[r2SCAN on HSE06 geometries] alpha-quartz SiO2, F-N pair (F_i–N_O), charge -1, spin 1/2, about C1 symmetry, nucleus: O with 2 Si at 1.59 to 1.72 Å, 2.5 Å from the atom with the most spin (remark: in a test radical the isotropic part was over 25% off the all-electron value): ¹⁷O A_iso = -12.3 MHz, ¹⁷O dipolar hyperfine coupling T (A∥ = a_iso + 2T) = -4.53 MHz
[DD-PBE0 on HSE06 geometries] monoclinic HfO2 (P2_1/c), W incorporated on the Hf sublattice (W_Hf), charge -2, spin 1, about C1 symmetry, nucleus: O with 2 Hf at 2.00 to 2.09 Å and 1 W at 2.03 Å, 2.03 Å from the atom with the most spin (remark: this charge is never the stable one): ¹⁷O A_iso = 2.94 MHz, ¹⁷O dipolar hyperfine coupling T (A∥ = a_iso + 2T) = 2.33 MHz, eQV_zz/h at the ¹⁷O nucleus = -2.40 MHz, site spin magnetisation (Voronoi-cell integration) = 0.081 electrons
[DD-PBE0 on HSE06 geometries] hafnon (HfSiO4), O monovacancy (V_O), charge -3, spin 1/2, about Cs symmetry, nucleus: O with 1 Si at 1.77 Å and 2 Hf at 2.09 to 2.20 Å, 3.76 Å from the atom with the most spin (remark: the state is in doubt): ¹⁷O A_iso = 2.00 MHz, ¹⁷O dipolar hyperfine coupling T (A∥ = a_iso + 2T) = -1.62 MHz, eQV_zz/h at the ¹⁷O nucleus = -2.97 MHz, site spin magnetisation (Voronoi-cell integration) = 0.016 electrons
[DD-PBE0 on HSE06 geometries] rutile TiO2, Cu incorporated on the Ti sublattice (Cu_Ti), charge 0, spin 3/2, about C1 symmetry, nucleus: O with 2 Ti at 1.87 to 1.98 Å and 1 Cu at 1.97 Å, 1.97 Å from the atom with the most spin, mean of 2 alike (remark: a lower, rearranged state exists): ¹⁷O A_iso = -21.8 MHz, ¹⁷O dipolar hyperfine coupling T (A∥ = a_iso + 2T) = -6.71 MHz, eQV_zz/h at the ¹⁷O nucleus = -4.19 MHz, site spin magnetisation (Voronoi-cell integration) = 0.135 electrons
[PBEsol on HSE06 geometries] wurtzite ZnO (P6_3mc), N at an interstitial site (N_i), charge +2, spin 1/2, about Cs symmetry, nucleus: O with 1 N at 1.36 Å and 1 Zn at 2.04 Å, 1.36 Å from the atom with the most spin (remark: this charge is never the stable one): ¹⁷O A_iso = -7.64 MHz, ¹⁷O dipolar hyperfine coupling T (A∥ = a_iso + 2T) = -25.1 MHz, eQV_zz/h at the ¹⁷O nucleus = -10.4 MHz, site spin magnetisation (Voronoi-cell integration) = 0.144 electrons
[HSE06] baddeleyite (ZrO2), Cu incorporated on the Zr sublattice (Cu_Zr), charge -2, spin 1/2, about C1 symmetry, nucleus: O with 4 Zr at 2.14 to 2.26 Å, 4.41 Å from the atom with the most spin: ¹⁷O A_iso = -1.87 MHz, ¹⁷O dipolar hyperfine coupling T (A∥ = a_iso + 2T) = -0.80 MHz, eQV_zz/h at the ¹⁷O nucleus = -0.81 MHz, η_EFG = 0.76, site spin magnetisation (Voronoi-cell integration) = 0.004 electrons, p-orbital spin population in the atom's PAW sphere = 0.003 electrons
[r2SCAN on HSE06 geometries] InGaZnO4 (P2/m), vacancy-Al pair (V_Zn–Al_Zn), Ga and Zn ordered in rows, charge 0, spin 1/2, about C1 symmetry, nucleus: O with 2 Ga at 1.87 to 2.17 Å and 2 Zn at 2.04 Å, 2.49 Å from the atom with the most spin (remark: this charge is never the stable one; in a test radical the isotropic part was over 25% off the all-electron value): ¹⁷O A_iso = -16.8 MHz, ¹⁷O dipolar hyperfine coupling T (A∥ = a_iso + 2T) = -19.6 MHz
[PBEsol on HSE06 geometries] beta-Ga2O3 (C2/m), F-C pair (F_O–C_O), charge 0, spin 1/2, on the O site with 3 Ga at a mean 1.91 Å and the O site with 3 Ga at a mean 1.87 Å, about C1 symmetry, nucleus: O with 3 Ga at 1.84 to 1.95 Å, 2.81 Å from the atom with the most spin (remark: this charge is never the stable one): ¹⁷O A_iso = -27.1 MHz, ¹⁷O dipolar hyperfine coupling T (A∥ = a_iso + 2T) = -7.60 MHz, eQV_zz/h at the ¹⁷O nucleus = 6.24 MHz, site spin magnetisation (Voronoi-cell integration) = 0.054 electrons
[HSE06] θ-Al2O3 (C2/m), Al monovacancy (V_Al), charge +1, spin 1, on the Al site with 4 O at a mean 1.77 Å, about C1 symmetry, nucleus: O with 3 Al at 1.76 to 1.84 Å, 7.72 Å from the atom with the most spin (remark: the state is in doubt): ¹⁷O A_iso = -2.98 MHz, ¹⁷O dipolar hyperfine coupling T (A∥ = a_iso + 2T) = -1.98 MHz, eQV_zz/h at the ¹⁷O nucleus = 4.13 MHz, η_EFG = 0.21, site spin magnetisation (Voronoi-cell integration) = 0.020 electrons, s-orbital spin population in the atom's PAW sphere = 0.001 electrons
[DD-PBE0 on HSE06 geometries] sinoite (Si2N2O), vacancy-O pair (V_Si–O_N), charge 0, spin 1/2, about C1 symmetry, nucleus: O with 2 Si at 1.63 Å, part of the defect, 3.92 Å from the atom with the most spin: ¹⁷O A_iso = -0.11 MHz, ¹⁷O dipolar hyperfine coupling T (A∥ = a_iso + 2T) = -0.14 MHz, eQV_zz/h at the ¹⁷O nucleus = -4.93 MHz, site spin magnetisation (Voronoi-cell integration) = 0.000 electrons
[PBEsol on HSE06 geometries] cubic In2O3, F at an interstitial site (F_i), charge 0, spin 1/2, about C1 symmetry, nucleus: O with 3 In at 2.11 to 2.27 Å and 1 F at 2.26 Å, with the most spin: ¹⁷O A_iso = -28.5 MHz, ¹⁷O dipolar hyperfine coupling T (A∥ = a_iso + 2T) = -100 MHz, eQV_zz/h at the ¹⁷O nucleus = -9.01 MHz, site spin magnetisation (Voronoi-cell integration) = 0.668 electrons
[DD-PBE0 on HSE06 geometries] HfZrO4 (Pc), Sb on Hf's site, polar orthorhombic phase, Hf and Zr in alternate (001) planes, charge -2, spin 1/2, about C1 symmetry, nucleus: O with 2 Zr at 2.00 to 2.23 Å and 1 Hf at 2.11 Å, 2.23 Å from the atom with the most spin (remark: this charge is never the stable one; a lower, rearranged state exists): ¹⁷O A_iso = -11.8 MHz, ¹⁷O dipolar hyperfine coupling T (A∥ = a_iso + 2T) = -3.65 MHz, eQV_zz/h at the ¹⁷O nucleus = 1.64 MHz, site spin magnetisation (Voronoi-cell integration) = 0.059 electrons
[PBEsol on HSE06 geometries] rutile GeO2, H-N pair (H_i–N_O), charge +1, spin 1/2, about Cs symmetry, nucleus: O with 3 Ge at 1.89 to 1.91 Å, 2.66 Å from the atom with the most spin, mean of 2 alike: ¹⁷O A_iso = -4.98 MHz, ¹⁷O dipolar hyperfine coupling T (A∥ = a_iso + 2T) = -5.06 MHz, eQV_zz/h at the ¹⁷O nucleus = 7.52 MHz, site spin magnetisation (Voronoi-cell integration) = 0.028 electrons
[PBEsol on HSE06 geometries] cubic Y2O3 (Ia-3), Y monovacancy (V_Y), charge -2, spin 1/2, on the Y site with 6 O at a mean 2.28 Å, about C1 symmetry, nucleus: O with 4 Y at 2.26 to 2.33 Å, 2.79 Å from the atom with the most spin (remark: this charge is never the stable one): ¹⁷O A_iso = -4.82 MHz, ¹⁷O dipolar hyperfine coupling T (A∥ = a_iso + 2T) = -11.6 MHz, eQV_zz/h at the ¹⁷O nucleus = -1.61 MHz, site spin magnetisation (Voronoi-cell integration) = 0.076 electrons
[HSE06] w-AlN, vacancy-O pair (V_Al–O_N), charge +1, spin 3/2, about Cs symmetry, nucleus: O with 3 Al at 1.83 to 1.84 Å, part of the defect, 3.49 Å from the atom with the most spin (remark: a state with opposed spins is lower; the ground state is unsure): ¹⁷O A_iso = -0.96 MHz, ¹⁷O dipolar hyperfine coupling T (A∥ = a_iso + 2T) = -0.71 MHz, eQV_zz/h at the ¹⁷O nucleus = 2.93 MHz, η_EFG = 0.00, site spin magnetisation (Voronoi-cell integration) = 0.014 electrons, p-orbital spin population in the atom's PAW sphere = 0.010 electrons